DFT results

| compound | symmetry | case | method | remark | result |
|---|---|---|---|---|---|
| LaMoO4Br | Pc | - | r2SCAN meta-GGA | signs depend on the cell's orientation | piezoelectric coefficient e31 -0.22 C m⁻²; piezoelectric coefficient e32 -0.01 C m⁻²; piezoelectric coefficient e33 1.29 C m⁻²; piezoelectric coefficient e35 0.00 C m⁻² |
| Al4Cr2O9 | P-3c1 | - | r2SCAN+U and HSE06 | - | wavenumber of the most intense infrared band 556 1/cm; intensity of the strongest IR band 4511 km/mol; IR intensity summed over all modes 12699 km/mol; highest polar LO phonon frequency 848 1/cm |
| orthorhombic Cs₂Te₂ | Pbam, orthorhombic | conduction electrons | r2SCAN+SOC | The undoped crystal's own electrons and holes change the coefficient by 10 μV/K or more up to 10¹⁸ per cm³ at 900 K, and the second set's often at heavier doping and lower temperature too. Those values hang on the gap, and on giving electrons and holes the same relaxation time. r2SCAN usually makes a gap too narrow. HSE06 gives these bands a gap of 1.74 eV | 600 K Seebeck coefficient when doped to 1e+18 carriers per cubic centimeter -694 uV/K; 600 K Seebeck coefficient when doped to 1e+19 carriers per cubic centimeter -496 uV/K; 600 K Seebeck coefficient when doped to 1e+20 carriers per cubic centimeter -301 uV/K; 600 K Seebeck coefficient when doped to 1e+21 carriers per cubic centimeter -123 uV/K |
| monoclinic CoVO₄ | C2/m, monoclinic | at 600 K | r2SCAN+U | - | lattice thermal conductivity along the a axis within a single 100 nm grain 6.5 W/(m·K); lattice thermal conductivity κL of an individual 100 nm crystallite along the b axis 9.2 W/(m·K); lattice thermal conductivity along the c axis within a single 100 nm grain 5.2 W/(m·K) |